First-principles data

We ran DFT-PBEsol on a two-dimensional crystal of MoW₂S₃Se₃ (+2.4% in-plane uniaxial strain perpendicular to the shortest lattice vector) and found that its resulting in-plane strain in the transverse direction is -0.427 %. When a sheet of HfTaSe4 (-2% uniaxial strain in its plane, at right angles to a shortest lattice vector) is calculated with DFT-PBE, the resulting in-plane strain in the transverse direction is 0.402 %. We ran DFT-PBE on a two-dimensional crystal of SnPbO₂ (+2% in-plane uniaxial strain perpendicular to the shortest lattice vector) and found that its resulting in-plane strain in the transverse direction is -1.621 %. We ran DFT-PBEsol on a two-dimensional crystal of VHfSe₄ (+1% uniaxial strain along the shortest lattice vector) and found that its resulting in-plane strain in the transverse direction is -0.191 %. We ran r2SCAN+rVV10 on a sheet of Ge2SeTe (+2% uniaxial strain in its plane, at right angles to a shortest lattice vector) and found that its resulting in-plane strain in the transverse direction is -0.777 %. When a two-dimensional crystal of BiAgCl₄ (+2% uniaxial strain along the shortest lattice vector) is calculated with DFT-PBEsol, the resulting in-plane strain in the transverse direction is -0.869 %. When a two-dimensional crystal of TiSTe (-1.5% in-plane uniaxial strain perpendicular to the shortest lattice vector) is calculated with DFT-PBEsol, the resulting in-plane strain in the transverse direction is 0.223 %. When a two-dimensional crystal of NbHfSeSTe₂ (+4.8% in-plane uniaxial strain perpendicular to the shortest lattice vector) is calculated with DFT-PBEsol, the resulting in-plane strain in the transverse direction is -1.289 %. When a two-dimensional crystal of PtTiSe₂Te₂ (+4% uniaxial strain along the shortest lattice vector) is calculated with DFT (r2SCAN), the resulting in-plane strain in the transverse direction is -0.710 %. When a two-dimensional crystal of ScSb₃Se₂Te₄ (+1.2% in-plane uniaxial strain perpendicular to the shortest lattice vector) is calculated with DFT-PBE, the resulting in-plane strain in the transverse direction is -0.188 %. We ran DFT-PBEsol on a two-dimensional crystal of ReMoSe₃S (-1.2% uniaxial strain along the shortest lattice vector) and found that its resulting in-plane strain in the transverse direction is 0.272 %. When a two-dimensional crystal of ordered HfSe₁.₅S₀.₅ (-0.8% uniaxial strain along the shortest lattice vector) is calculated with DFT-PBEsol, the resulting in-plane strain in the transverse direction is 0.153 %. We ran DFT-PBE on a sheet of HfPt2SSe5 (-1% uniaxial strain along a shortest lattice vector) and found that its resulting in-plane strain in the transverse direction is 0.258 %. When a two-dimensional crystal of BiSbSeTe₂ (-3% uniaxial strain along the shortest lattice vector) is calculated with DFT-PBEsol, the resulting in-plane strain in the transverse direction is 0.699 %. When a two-dimensional crystal of SnHfS₂Se₂ (+1% uniaxial strain along the shortest lattice vector) is calculated with DFT-PBE, the resulting in-plane strain in the transverse direction is -0.284 %. We ran DFT-PBEsol on a two-dimensional crystal of Zr₂TiS₆ (+1.2% in-plane uniaxial strain perpendicular to the shortest lattice vector) and found that its resulting in-plane strain in the transverse direction is -0.207 %. When a sheet of Ga3TeS2 (+1.5% uniaxial strain in its plane, at right angles to a shortest lattice vector) is calculated with DFT-PBE, the resulting in-plane strain in the transverse direction is -0.333 %. We ran DFT-PBEsol on a sheet of WMoTe4 (-0.75% uniaxial strain in its plane, at right angles to a shortest lattice vector) and found that its resulting in-plane strain in the transverse direction is 0.133 %. We ran DFT (r2SCAN) on a two-dimensional crystal of TiHfS₂Se₂ (+1.5% uniaxial strain along the shortest lattice vector) and found that its resulting in-plane strain in the transverse direction is -0.313 %. We ran DFT (r2SCAN) on a two-dimensional crystal of ReWS₄ (+1% uniaxial strain along the shortest lattice vector) and found that its resulting in-plane strain in the transverse direction is -0.677 %. We ran DFT-PBE on a two-dimensional crystal of PtHf₂S₅Se (-1% in-plane uniaxial strain perpendicular to the shortest lattice vector) and found that its resulting in-plane strain in the transverse direction is 0.145 %. When a sheet of BiSb5Se3Te6 (+1.5% uniaxial strain along a shortest lattice vector) is calculated with DFT-PBEsol, the resulting in-plane strain in the transverse direction is -0.361 %. We ran DFT-PBEsol on a two-dimensional crystal of W₃S₄Se₂ (+3% uniaxial strain along the shortest lattice vector) and found that its resulting in-plane strain in the transverse direction is -0.624 %. When a two-dimensional crystal of MoSnNb₂S₈ (+0.8% uniaxial strain along the shortest lattice vector) is calculated with DFT-PBE, the resulting in-plane strain in the transverse direction is -0.299 %. We ran DFT-PBEsol on a two-dimensional crystal of In₈Te₂Se₅S (+1.5% in-plane uniaxial strain perpendicular to the shortest lattice vector) and found that its resulting in-plane strain in the transverse direction is -0.397 %. When a two-dimensional crystal of W₂NbS₅Se (+3% uniaxial strain along the shortest lattice vector) is calculated with DFT-PBE, the resulting in-plane strain in the transverse direction is -0.793 %. When a two-dimensional crystal of GeSe (+2.4% uniaxial strain along the shortest lattice vector) is calculated with DFT-PBEsol, the resulting in-plane strain in the transverse direction is -1.552 %. We ran DFT-PBEsol on a sheet of As (+2% uniaxial strain in its plane, at right angles to a shortest lattice vector) and found that its resulting in-plane strain in the transverse direction is -0.863 %. When a two-dimensional crystal of In₄TeSeS₂ (+1% in-plane uniaxial strain perpendicular to the shortest lattice vector) is calculated with DFT (r2SCAN), the resulting in-plane strain in the transverse direction is -0.272 %. We ran DFT (r2SCAN) on a two-dimensional crystal of CrSBr (+2.4% in-plane uniaxial strain perpendicular to the shortest lattice vector) and found that its resulting in-plane strain in the transverse direction is -0.267 %. We ran DFT-PBEsol on a sheet of Ti2Sn2S7Se (+0.8% uniaxial strain along a shortest lattice vector) and found that its resulting in-plane strain in the transverse direction is -0.294 %. We ran DFT-PBEsol on a sheet of Nb2SeTe3 (+1.6% uniaxial strain along a shortest lattice vector) and found that its resulting in-plane strain in the transverse direction is -0.413 %.